DFT results

Q: What does RPBE+D3 give for BiSbSeTe2 (R3m)?
A: The hole mass (harmonic mean over directions) is 0.249 m_e, the shear modulus (Hill average) is 19.19 GPa, the Young's modulus (Hill average) is 47.19 GPa, the elastic constant C11 is 72.63 GPa and the elastic constant C12 is 20.54 GPa.

Task: estimate the GGA-PBEsol result for F6Pb2Sr (P-3m1) (remark: doubtful).
Answer: hole mass (harmonic mean over directions) 4.837 m_e

Task: estimate the DFT-LDA result for a sheet of Br2Pb (Pnma) (2-layer stack) (remark: doubtful).
Answer: hole mass (harmonic mean over directions) 1.264 m_e

Q: What does r²SCAN give for O5Ta2 (Pbam) (remark: doubtful)?
A: The hole mass (harmonic mean over directions) is 4.513 m_e.

Q: What does GGA-PBE give for Li6SSb2Se5 (P1)?
A: The hole mass (harmonic mean over directions) is 1.123 m_e and the energy of mixing from Li3SbS3 and Li3SbSe3 in the R-3 structure is 2.032 meV/atom.

Task: estimate the GGA-PBE result for Br9Cs2RbSn3 (P-3m1).
Answer: hole mass (harmonic mean over directions) 0.066 m_e

Q: What does GGA-PBE give for Li3AgMg2C4O12 (P1) (remark: doubtful)?
A: The hole mass (harmonic mean over directions) is 7.369 m_e.

Q: What does GGA-PBE give for Hf2MgO6Zn (R3)?
A: The hole mass (harmonic mean over directions) is 1.666 m_e, the shear modulus (Hill average) is 83.21 GPa, the Young's modulus (Hill average) is 214.7 GPa, the highest zone-centre vibration of the computed cell is 735.8 cm⁻¹, the energy of mixing from ZnHfO3 and MgHfO3 in the R3c structure is -0.200 meV/atom and the Poisson's ratio (Hill average) is 0.290.

Q: What does GGA-PBE give for Be4Zn6Se3STe6 (Pm)?
A: The hole mass (harmonic mean over directions) is 0.279 m_e.

Task: estimate the PBE+D3(BJ) result for a sheet of Sb2Te3 (Pnma) (2 layers) (remark: doubtful).
Answer: hole mass (harmonic mean over directions) 0.715 m_e

Q: What does r²SCAN+rVV10 give for a sheet of Mo3S8W (Cm) (thickness 1 layer) (remark: doubtful)?
A: The hole mass (harmonic mean over directions) is 2.864 m_e.

Task: estimate the DFT-LDA result for Al4Sb3As (P-43m).
Answer: hole mass (harmonic mean over directions) 0.189 m_e, shear modulus (Hill average) 34.43 GPa, Young's modulus (Hill average) 86.72 GPa, highest zone-centre vibration of the computed cell 360.0 cm⁻¹ and energy of mixing from AlAs and AlSb in the F-43m structure 23.54 meV/atom

Q: What does r²SCAN give for AgKO3Si (C2/c) (remark: doubtful)?
A: The hole mass (harmonic mean over directions) is 1.379 m_e.

Task: estimate the GGA-PBEsol result for AgCl6CsKSb (F-43m).
Answer: hole mass (harmonic mean over directions) 0.358 m_e and highest zone-centre vibration of the computed cell 274.3 cm⁻¹

Task: estimate the GGA-PBEsol result for CrWMo2O12 (P1) (remark: doubtful).
Answer: hole mass (harmonic mean over directions) 1.697 m_e

Task: estimate the DFT-LDA result for Cd3ZnS4 (Cm).
Answer: hole mass (harmonic mean over directions) 0.308 m_e

Q: What does GGA-PBE give for Y3NbO7 (Cmcm)?
A: The hole mass (harmonic mean over directions) is 1.768 m_e.

Q: What does GGA-PBE give for AgBiCs2 (Cmcm)?
A: The hole mass (harmonic mean over directions) is 1.514 m_e.

Task: estimate the WC result for GeHfO8Ti2 (I-4m2).
Answer: hole mass (harmonic mean over directions) 1.891 m_e

Task: estimate the WC result for TiSiC2 (P3m1).
Answer: hole mass (harmonic mean over directions) 1.637 m_e

Q: What does LDA (VWN) give for ZnCdGa4O8 (F-43m) (remark: doubtful)?
A: The hole mass (harmonic mean over directions) is 2.045 m_e.

Task: estimate the GGA-PBE result for Cd2Cs2SeTe5Y2 (Amm2).
Answer: hole mass (harmonic mean over directions) 0.396 m_e and energy of mixing from CsYCdSe3 and CsYCdTe3 in the Cmcm structure 2.280 meV/atom

Task: estimate the GGA-PBE result for O4SeTeY4 (Cmmm).
Answer: hole mass (harmonic mean over directions) 0.478 m_e

Task: estimate the GGA-PBEsol result for Au2ClI5Rb2 (Cm) (remark: doubtful).
Answer: hole mass (harmonic mean over directions) 0.230 m_e